Calculations on an N atom (bonded to 3 H, and to Hf of the surface; donating an H bond to F) of intact adsorbed NH3 on amorphous HfO2 with 6.7 F per nm² (coverage 0.84 per nm²) with r2SCAN ΔSCF on r2SCAN+rVV10 geometries (remark: not checked against measurements; one small patch, and a learned potential made the glass; the surface is metastable, as it has a lower form; a bond of the surface opens) yield a core-level N 1s binding-energy shift (relative to N bonded to 3 H in gaseous NH3) of 0.87 eV, an initial-state part of the N 1s shift (relative to N bonded to 3 H in gaseous NH3) of 2.47 eV and a final-state (screening) part of the N 1s shift (relative to N bonded to 3 H in gaseous NH3) of -1.60 eV.

Calculations on an N atom (bonded to 2 C and Hf; one of 2 alike) of intact adsorbed Hf(NEtMe)4 on hydroxyl-covered monoclinic ZrO<sub>2</sub>(-111) with a bridging OH density of 4.5 × 10¹⁴ cm⁻² (0.75 nm⁻² coverage) with HSE06 ΔSCF on r2SCAN+rVV10 geometries (remark: not checked against measurements; at best metastable, as a reacted form is lower; a bond of the surface opens) yield a core-level N 1s binding-energy shift (relative to N bonded to 2 C and Hf in gaseous Hf(NEtMe)4) of -0.98 eV.

Calculations on an N atom (bonded to 2 C and Ta; N-C 1.45 Å, N-Ta 2.06 Å; one of 4 alike) of intact adsorbed Ta(NMe2)5 on Si(100)-(2×1) with every dimer capped by one OH and one H, the OH groups aligned on one side of the row (0.85 nm⁻² coverage) with PBEsol ΔSCF on r2SCAN+rVV10 geometries (remark: not checked against measurements; the surface is metastable, as it has a lower form) yield a core-level N 1s binding-energy shift (relative to N bonded to 2 C and Ta in gaseous Ta(NMe2)5, a mean over 5 such atoms) of -0.94 eV.

Calculations on an N atom (bonded to 1 H at 1.01 Å and 3 Ga at 1.95 Å; bonded to the added H; 6.3 Å into the Al0.25Ga0.75N from the interface at the Ga face (0001) of GaN) at interstitial H (charge +1; 5.3 Å into the Al0.25Ga0.75N from the interface at the Ga face (0001) of GaN) in a stack of pseudomorphic Al<sub>0.25</sub>Ga<sub>0.75</sub>N layer on a GaN(0001) substrate with HSE06 ΔSCF (remark: atoms' shifts narrowly missed their lab check; one small model of the interface; the alloy is an ordered stand-in; includes this model's interface dipole) yield a core-level N 1s binding-energy shift (relative to the mean line inside the GaN without the defect) of 1.16 eV.

Calculations on an N atom (bonded to 2 C and Si) of intact adsorbed SiH3(NiPr2) on bare (001) surface of C54-TiSi<sub>2</sub> (0.64 nm⁻² coverage) with PBEsol ΔSCF on r2SCAN+rVV10 geometries (remark: not checked against measurements; the thin slab distorts; the surface is metastable, as it has a lower form; a bond of the surface opens) yield a core-level N 1s binding-energy shift (relative to N bonded to 2 C and Si in gaseous SiH3(NiPr2), after adding the adsorbate-free surface's work function) of -1.82 eV.

With r2SCAN ΔSCF, we obtain for a N dopant on an O site next to an Y dopant on a Zr site in ZrHfO<sub>4</sub> (space group #7) (polar orthorhombic phase, Hf and Zr in alternate (001) planes, charge +2, on the O site with 2 Hf at 2.04 to 2.13 Å and 1 Zr at 2.17 Å, atom: N with 2 O at 1.47 to 1.48 Å and 2 Hf at 2.11 to 2.27 Å, part of the defect) (remark: such values missed their lab check) a core-level N 1s binding-energy shift (relative to N on O's site at charge -1) of 6.21 eV, an initial-state part of the N 1s shift (relative to N on O's site at charge -1) of 5.55 eV and a final-state (screening) part of the N 1s shift (relative to N on O's site at charge -1) of 0.66 eV.

Calculations on an N atom (in C8H19N2Si; bonded to C and Si, and to Si of the surface; N-C 1.49 Å, N-Si 1.75 Å, N-surface Si 1.71 Å) of reacted SiH2(NHtBu)2 (split into C8H19N2Si (on N and Si), H (on Si) and 2 × H (on N)) on bare β-Si<sub>3</sub>N<sub>4</sub> (0001) surface (0.67 nm⁻² coverage) with r2SCAN ΔSCF on r2SCAN+rVV10 geometries (remark: not checked against measurements; the surface is metastable, as it has a lower form; other products may be lower) yield a core-level N 1s binding-energy shift (relative to N bonded to H, C and Si in gaseous SiH2(NHtBu)2) of -0.56 eV, an initial-state part of the N 1s shift (relative to N bonded to H, C and Si in gaseous SiH2(NHtBu)2) of 1.02 eV and a final-state (screening) part of the N 1s shift (relative to N bonded to H, C and Si in gaseous SiH2(NHtBu)2) of -1.58 eV.

Calculations on a Be dopant on a Ga site next to the Li interstitial in wurtzite GaN (charge 0, atom: N with 1 Be at 1.70 Å and 3 Ga at 1.94 to 1.95 Å, 1.7 Å from the defect) with r2SCAN ΔSCF (remark: such values missed their lab check) yield a core-level N 1s binding-energy shift (relative to the perfect crystal) of -0.34 eV, an initial-state part of the N 1s shift (relative to the perfect crystal) of -0.46 eV and a final-state (screening) part of the N 1s shift (relative to the perfect crystal) of 0.12 eV.

Calculations on an N atom (bonded to O, and to 4 Cu of the surface) of intact adsorbed NO on clean Cu(100) (0.99 nm⁻² coverage) with RPBE ΔSCF on r2SCAN+rVV10 geometries (remark: not checked against measurements) yield a core-level N 1s binding-energy shift (relative to N bonded to 3 H in gaseous NH3, after adding the adsorbate-free surface's work function) of -1.93 eV.

With PBEsol ΔSCF on HSE06 geometries, we obtain for an N atom (bonded to 3 Si at 1.74 to 1.78 Å; 4.3 Å from the defect's centre; 4.5 Å into the amorphous Si3N4 from the interface) at an N vacancy (charge +1; 1.6 Å into the amorphous Si3N4 from the interface) in a stack of Si<sub>3</sub>N<sub>4</sub> film on the Si(001) substrate (remark: atoms' shifts narrowly missed their lab check; one small model of the interface) a core-level N 1s binding-energy shift (relative to the mean line inside the amorphous Si3N4 without the defect) of 0.32 eV, an initial-state part of the N 1s shift (relative to the mean line inside the amorphous Si3N4 without the defect) of 0.49 eV and a final-state (screening) part of the N 1s shift (relative to the mean line inside the amorphous Si3N4 without the defect) of -0.17 eV.

With r2SCAN ΔSCF on r2SCAN+rVV10 geometries, we obtain for an N atom (in a molecule with no bond to the surface; bonded to 2 H and C; accepting an H bond from O, donating 2 H bonds to O) of intact adsorbed tBuNH2 on amorphous SiO<sub>2</sub> bearing 4.1 OH groups per square nanometer (0.69 nm⁻² coverage) (remark: not checked against measurements; one small patch, and a learned potential made the glass; the surface is metastable, as it has a lower form; at best metastable, as a reacted form is lower) a core-level N 1s binding-energy shift (relative to N bonded to 2 H and C in gaseous tBuNH2) of 0.28 eV, an initial-state part of the N 1s shift (relative to N bonded to 2 H and C in gaseous tBuNH2) of 1.37 eV and a final-state (screening) part of the N 1s shift (relative to N bonded to 2 H and C in gaseous tBuNH2) of -1.09 eV.

Calculations on an N atom (bonded to 5 Ti at 2.01 to 2.11 Å; 2.2 Å from the defect's centre; 2.0 Å into the electrode from the electrode's outer plane) at a Ti vacancy (4.2 Å into the electrode from the electrode's outer plane) in a stack of (010)-oriented monoclinic HfO<sub>2</sub> between two (001)-oriented TiN electrodes with LAK ΔSCF on r2SCAN geometries (remark: atoms' shifts narrowly missed their lab check; one small model of the interface; the stack has a lower, rebuilt form) yield a core-level N 1s binding-energy shift (relative to the same atom without the defect) of -0.61 eV.

Calculations on an N atom (bonded to 2 C and Hf, and to Mo of the surface; one of 3 alike) of intact adsorbed Hf(NEtMe)4 on clean Mo(110) (0.65 nm⁻² coverage) with RPBE ΔSCF on r2SCAN+rVV10 geometries (remark: not checked against measurements) yield a core-level N 1s binding-energy shift (relative to N bonded to 2 C and Hf in gaseous Hf(NEtMe)4, after adding the adsorbate-free surface's work function) of 0.42 eV.

Calculations on an N atom (in a molecule with no bond to the surface; bonded to H and 2 Si) of intact adsorbed SiMe3(NHSiMe3) on clean Ir(111) (0.98 nm⁻² coverage) with r2SCAN ΔSCF on r2SCAN+rVV10 geometries (remark: not checked against measurements; at best metastable, as a reacted form is lower) yield a core-level N 1s binding-energy shift (relative to N bonded to H and 2 Si in gaseous SiMe3(NHSiMe3), after adding the adsorbate-free surface's work function) of -0.81 eV, an initial-state part of the N 1s shift (relative to N bonded to H and 2 Si in gaseous SiMe3(NHSiMe3), after adding the adsorbate-free surface's work function) of 0.92 eV and a final-state (screening) part of the N 1s shift (relative to N bonded to H and 2 Si in gaseous SiMe3(NHSiMe3), after adding the adsorbate-free surface's work function) of -1.73 eV.

With r2SCAN ΔSCF, we obtain for antisite B on the N sublattice next to a Mg dopant on a B site in h-BN (space group #194) (at the measured lattice, charge -1, atom: N with 2 B at 1.39 to 1.40 Å and 1 Mg at 1.93 Å, 1.6 Å from the defect) (remark: such values missed their lab check) a core-level N 1s binding-energy shift (relative to the perfect crystal) of -2.89 eV, an initial-state part of the N 1s shift (relative to the perfect crystal) of -2.66 eV and a final-state (screening) part of the N 1s shift (relative to the perfect crystal) of -0.23 eV.

Calculations on an N atom (bonded to H and 2 Si, and to Si of the surface) of intact adsorbed SiMe3(NHSiMe3) on clean Si<sub>0.5</sub>Ge<sub>0.5</sub>(100)-p(2×2) with buckled dimers (0.82 nm⁻² coverage) with r2SCAN ΔSCF on r2SCAN+rVV10 geometries (remark: not checked against measurements; one random arrangement of the alloy) yield a core-level N 1s binding-energy shift (relative to N bonded to H and 2 Si in gaseous SiMe3(NHSiMe3)) of 1.38 eV, an initial-state part of the N 1s shift (relative to N bonded to H and 2 Si in gaseous SiMe3(NHSiMe3)) of 3.56 eV and a final-state (screening) part of the N 1s shift (relative to N bonded to H and 2 Si in gaseous SiMe3(NHSiMe3)) of -2.18 eV.

With HSE06 ΔSCF on r2SCAN+rVV10 geometries, we obtain for an N atom (bonded to C and Ta; accepting an H bond from O) of intact adsorbed Ta(NtBu)(NMe2)3 on α-Al<sub>2</sub>O<sub>3</sub> (0001) (hydroxylated, bridging OH: 15.3 nm⁻²) (0.73 nm⁻² coverage) (remark: not checked against measurements) a core-level N 1s binding-energy shift (relative to N bonded to C and Ta in gaseous Ta(NtBu)(NMe2)3) of -0.94 eV.

With HSE06 ΔSCF, we obtain for an N atom (bonded to 4 Ga at 1.86 to 1.95 Å; 1.9 Å from the defect's centre; 1.6 Å into the GaN from the interface at the Ga face (0001) of GaN) at a Ga dangling bond (backed by three N) (charge +1; 1.1 Å into the GaN from the interface at the Ga face (0001) of GaN) in a stack of GaN with SiO<sub>2</sub> films on its polar faces (remark: atoms' shifts narrowly missed their lab check; one small model of the interface) a core-level N 1s binding-energy shift (relative to the same atom without the defect) of 1.05 eV.

With PBEsol ΔSCF on r2SCAN+rVV10 geometries, we obtain for an N atom (in C10H24N3W; bonded to C and W) of the adsorbed product of the step W(NtBu)2(NMe2)2 → W(NtBu)2(NMe2)* + NMe2* on pristine TiN (100) facet (0.86 nm⁻² coverage) (remark: not checked against measurements; the product may have lower forms) a core-level N 1s binding-energy shift (relative to N bonded to C and W in gaseous W(NtBu)2(NMe2)2, after adding the adsorbate-free surface's work function) of -1.77 eV.

With r2SCAN ΔSCF on HSE06 geometries, we obtain for an N atom (bonded to 1 H at 1.02 Å and 3 Ga at 1.92 to 1.95 Å; 3.2 Å from the defect's centre; 1.0 Å into the GaN from the interface at the N face (000-1) of GaN) at a Si dangling bond (backed by three N) with added OH (charge 0; 1.4 Å into the amorphous Si3N4 from the interface at the N face (000-1) of GaN) in a stack of GaN with Si<sub>3</sub>N<sub>4</sub> films on its polar faces (remark: atoms' shifts narrowly missed their lab check; one small model of the interface) a core-level N 1s binding-energy shift (relative to the same atom without the defect) of -0.27 eV.

Calculations on an N atom (bonded to 2 C and Hf; N-C 1.45 Å, N-Hf 2.08 Å) of intact adsorbed Hf(NEtMe)4 on amorphous InGaZnO<sub>4</sub> bearing 6.9 OH groups per square nanometer (0.43 nm⁻² coverage) with PBEsol ΔSCF on r2SCAN+rVV10 geometries (remark: not checked against measurements; one small patch, and a learned potential made the glass; the surface is metastable, as it has a lower form; at best metastable, as a reacted form is lower) yield a core-level N 1s binding-energy shift (relative to N bonded to 2 C and Hf in gaseous Hf(NEtMe)4) of -0.57 eV.

With r2SCAN ΔSCF on r2SCAN+rVV10 geometries, we obtain for an N atom (bonded to 3 F, and to Ti of the surface) of intact adsorbed NF3 on pristine anatase TiO<sub>2</sub>(101) (0.86 nm⁻² coverage) (remark: not checked against measurements; at best metastable, as a reacted form is lower; less sure, as electrons probably drifted into a level that the hole pulls down) a core-level N 1s binding-energy shift (relative to N bonded to 3 F in gaseous NF3) of -1.03 eV and a final-state (screening) part of the N 1s shift (relative to N bonded to 3 F in gaseous NF3) of -2.02 eV.

Calculations on an N atom (bonded to 2 H and N) of gaseous 1,1-dimethylhydrazine (Me2NNH2) (isolated molecule) with CCSD(T) with a fixed core hole on r2SCAN+rVV10 geometries yield a core-level N 1s binding-energy shift (relative to N bonded to 3 H in gaseous NH3) of 0.11 eV.

With HSE06 ΔSCF on r2SCAN geometries, we obtain for Be on Al's site next to a vacancy of N in wurtzite AlN (space group P63mc) (charge 0, atom: N with 1 Be at 1.71 Å and 3 Al at 1.88 Å, 1.7 Å from the defect) (remark: such values missed their lab check) a core-level N 1s binding-energy shift (relative to the perfect crystal) of -0.22 eV.

With PBEsol ΔSCF on HSE06 geometries, we obtain for an N atom (bonded to 3 Si at 1.74 to 1.75 Å; 2.8 Å from the defect's centre; 1.4 Å into the amorphous Si4O5N2 from the interface) at a Si dangling bond (backed by three Si, a centre of the Pb family) with N in place of the Si (charge 0; 0.8 Å into the Si from the interface) in a stack of Si<sub>4</sub>O<sub>5</sub>N<sub>2</sub> film on the Si(001) substrate (remark: atoms' shifts narrowly missed their lab check; one small model of the interface) a core-level N 1s binding-energy shift (relative to the mean line inside the amorphous Si4O5N2 without the defect) of 0.00 eV, an initial-state part of the N 1s shift (relative to the mean line inside the amorphous Si4O5N2 without the defect) of 0.49 eV and a final-state (screening) part of the N 1s shift (relative to the mean line inside the amorphous Si4O5N2 without the defect) of -0.49 eV.

Calculations on an N atom (bonded to 3 Si at 1.75 to 1.76 Å; 4.8 Å from the defect's centre; 5.0 Å into the amorphous Si3N4 from the other interface) at an N vacancy (charge -3; 6.2 Å into the amorphous Si3N4 from the interface) in a stack of Si<sub>3</sub>N<sub>4</sub> with an overlayer of SiO<sub>2</sub> with PBEsol ΔSCF on HSE06 geometries (remark: atoms' shifts narrowly missed their lab check; one small model of the interface; not converged with the cell's size) yield a core-level N 1s binding-energy shift (relative to the same atom without the defect) of -1.26 eV, an initial-state part of the N 1s shift (relative to the same atom without the defect) of -1.29 eV and a final-state (screening) part of the N 1s shift (relative to the same atom without the defect) of 0.03 eV.

With HSE06 ΔSCF on r2SCAN+rVV10 geometries, we obtain for an N atom (bonded to 2 C and Si, and to Mg of the surface) of intact adsorbed SiH3(NMe2) on pristine MgO (100) facet (0.71 nm⁻² coverage) (remark: not checked against measurements) a core-level N 1s binding-energy shift (relative to N bonded to 2 C and Si in gaseous SiH3(NMe2)) of -1.33 eV.

Calculations on an N atom (in a molecule with no bond to the surface; bonded to 2 C and Ta; N-C 1.45 Å, N-Ta 1.97 Å) of intact adsorbed Ta(NMe2)5 on pristine NiAl (110) facet (1.08 nm⁻² coverage) with RPBE ΔSCF on r2SCAN+rVV10 geometries (remark: not checked against measurements; the hole is probably overscreened in this small cell; a charge-transfer final state, so the main line may lie higher) yield a core-level N 1s binding-energy shift (relative to N bonded to 2 C and Ta in gaseous Ta(NMe2)5, 1.45, 1.45 and 1.98 Å from its heavy neighbours, after adding the adsorbate-free surface's work function) of 0.16 eV.

Calculations on an N atom (in C5H15N2Sn; bonded to 2 C and Sn, and to Zn of the surface) of the adsorbed product of the step O-H* + SnMe(NMe2)3 → O-SnMe(NMe2)2* + HNMe2 on hydroxylated wurtzite ZnO(0001) with a bridging OH density of 5.6 × 10¹⁴ cm⁻² (0.92 nm⁻² coverage) with HSE06 ΔSCF on r2SCAN+rVV10 geometries (remark: not checked against measurements; the slab has an unscreened polarization field; the product may have lower forms) yield a core-level N 1s binding-energy shift (relative to N bonded to 2 C and Sn in gaseous SnMe(NMe2)3) of -1.82 eV.

With r2SCAN ΔSCF on HSE06 geometries, we obtain for an N atom (bonded to 3 Si at 1.73 to 1.75 Å; 4.4 Å from the defect's centre; 1.0 Å into the 4H-SiC from the interface) at interstitial H (charge -1; 2.4 Å into the amorphous SiO2 from the interface) in a stack of nitrided SiO<sub>2</sub>/4H-SiC(11-20) (remark: atoms' shifts narrowly missed their lab check; one small model of the interface) a core-level N 1s binding-energy shift (relative to the same atom without the defect) of -0.50 eV.